Calculated properties

With rev-vdW-DF2, we obtain for atomic F adsorbed on Al/Cu-terminated θ-CuAl2(101) (remark: this method missed its lab check on binding energies) a harmonic ΔG<sub>ads</sub> at 200 °C, 10 Pa of -4.47 eV, a harmonic ΔG<sub>ads</sub> at 300 °C, 10 Pa of -4.27 eV and a harmonic ΔG<sub>ads</sub> at 400 °C, 10 Pa of -4.07 eV.
Calculations on Al(N(CH3)2)2Br adsorbed on Al-terminated D023-ZrAl3(110) with r2SCAN+rVV10//rev-vdW-DF2 (remark: the same calculation in rev-vdW-DF2 missed its lab check on binding energies) yield a harmonic ΔG<sub>ads</sub> at 200 °C, 10 Pa of -1.62 eV, a harmonic ΔG<sub>ads</sub> at 300 °C, 10 Pa of -1.30 eV and a harmonic ΔG<sub>ads</sub> at 400 °C, 10 Pa of -0.98 eV.
With r2SCAN+rVV10//rev-vdW-DF2, we obtain for iPr-dad adsorbed on Al-terminated NiAl(100) (iPr-dad: 1,4-diisopropyl-1,4-diazabutadiene) (remark: the same calculation in rev-vdW-DF2 missed its lab check on binding energies) a harmonic ΔG<sub>ads</sub> at 200 °C, 10 Pa of -2.94 eV, a harmonic ΔG<sub>ads</sub> at 300 °C, 10 Pa of -2.62 eV and a harmonic ΔG<sub>ads</sub> at 400 °C, 10 Pa of -2.30 eV.
Calculations on Al(Me-AMD)(C<sub>2</sub>H<sub>5</sub>)<sub>2</sub> adsorbed on Al/Sc-terminated Al<sub>3</sub>Sc(111) (Me-amd: N,N'-dimethylacetamidinate) with optB88-vdW//rev-vdW-DF2 (remark: the same calculation in rev-vdW-DF2 missed its lab check on binding energies) yield a harmonic ΔG<sub>ads</sub> at 200 °C, 10 Pa of 0.13 eV.
With RPBE//rev-vdW-DF2, we obtain for AlCl adsorbed on Al-terminated Ni2Al3(10-11) (remark: the same calculation in rev-vdW-DF2 missed its lab check on binding energies) a harmonic ΔG<sub>ads</sub> at 200 °C, 10 Pa of -0.94 eV, a harmonic ΔG<sub>ads</sub> at 300 °C, 10 Pa of -0.70 eV and a harmonic ΔG<sub>ads</sub> at 400 °C, 10 Pa of -0.47 eV.
Calculations on CHCCHO on the (100) surface of rhodium with r2SCAN+rVV10//rev-vdW-DF2 (remark: the same calculation in rev-vdW-DF2 missed its lab check on binding energies) yield a harmonic ΔG<sub>ads</sub> at 200 °C, 10 Pa of -3.10 eV, a harmonic ΔG<sub>ads</sub> at 300 °C, 10 Pa of -2.79 eV and a harmonic ΔG<sub>ads</sub> at 400 °C, 10 Pa of -2.49 eV.
With rev-vdW-DF2, we obtain for N<sub>2</sub>(ads) on Ti<sub>5</sub>Si<sub>3</sub>(0001) with Si/Ti termination (remark: this method missed its lab check on binding energies; the program warned about an electronic state) a harmonic ΔG<sub>ads</sub> at 200 °C, 10 Pa of -1.29 eV, a harmonic ΔG<sub>ads</sub> at 300 °C, 10 Pa of -1.04 eV and a harmonic ΔG<sub>ads</sub> at 400 °C, 10 Pa of -0.80 eV.
Calculations on HiPr-amd adsorbed on Ni/Si-terminated NiSi(010) (axes b < a < c) (HiPr-amd: N,N'-diisopropylacetamidine) with r2SCAN+rVV10//rev-vdW-DF2 (remark: the same calculation in rev-vdW-DF2 missed its lab check on binding energies) yield a harmonic ΔG<sub>ads</sub> at 200 °C, 10 Pa of -1.07 eV, a harmonic ΔG<sub>ads</sub> at 300 °C, 10 Pa of -0.73 eV and a harmonic ΔG<sub>ads</sub> at 400 °C, 10 Pa of -0.40 eV.
Calculations on RuCp2 adsorbed on Ru(0001) with r2SCAN+rVV10//rev-vdW-DF2 (remark: the same calculation in rev-vdW-DF2 missed its lab check on binding energies) yield a harmonic ΔG<sub>ads</sub> at 300 °C, 10 Pa of -0.03 eV.
With r2SCAN+rVV10//rev-vdW-DF2, we obtain for CH3CH(CH3)OH adsorbed on Pt(111) (remark: the same calculation in rev-vdW-DF2 missed its lab check on binding energies) a harmonic ΔG<sub>ads</sub> at 200 °C, 10 Pa of 0.27 eV, a harmonic ΔG<sub>ads</sub> at 300 °C, 10 Pa of 0.52 eV and a harmonic ΔG<sub>ads</sub> at 400 °C, 10 Pa of 0.76 eV.
Calculations on SiF<sub>3</sub>N(CH<sub>3</sub>)<sub>2</sub>(ads) on Mo<sub>5</sub>Si<sub>3</sub>(110) with Si termination with optB88-vdW//rev-vdW-DF2 (remark: the same calculation in rev-vdW-DF2 missed its lab check on binding energies) yield a harmonic ΔG<sub>ads</sub> at 200 °C, 10 Pa of 0.65 eV, a harmonic ΔG<sub>ads</sub> at 300 °C, 10 Pa of 0.89 eV and a harmonic ΔG<sub>ads</sub> at 400 °C, 10 Pa of 1.14 eV.
Calculations on AlH<sub>2</sub>(Me-amd) adsorbed on Al/Ru-terminated RuAl(110) (Me-amd: N,N'-dimethylacetamidinate) with optB88-vdW//rev-vdW-DF2 (remark: the same calculation in rev-vdW-DF2 missed its lab check on binding energies) yield a harmonic ΔG<sub>ads</sub> at 200 °C, 10 Pa of -2.50 eV, a harmonic ΔG<sub>ads</sub> at 300 °C, 10 Pa of -2.24 eV and a harmonic ΔG<sub>ads</sub> at 400 °C, 10 Pa of -1.98 eV.